HISS+SOC gives Ca4SbTe2Cl (I4/mmm) a theoretical E_gap of 2.11 eV.